Calculated properties

1. ZrMoN2 (space group P-3m1, #164), biaxial ε∥ = +1%, (11-20) plane: GGA-PBE out-of-plane strain ε⊥ for the (11-20) orientation -0.660 %
2. CoPt3Cu2 (space group P3m1), -1.5% biaxial strain in the (11-20) plane: GGA-PBEsol out-of-plane strain ε⊥ for the (11-20) orientation 1.289 %
3. TaWCo6 (space group P-6m2, #187), biaxial ε∥ = +0.75%, (11-20) plane: GGA-PBEsol out-of-plane strain ε⊥ for the (11-20) orientation -0.535 %
4. HfZr2CN2 (space group P3m1), -1% biaxial strain in the (11-20) plane: GGA-PBE out-of-plane strain ε⊥ for the (11-20) orientation 0.621 %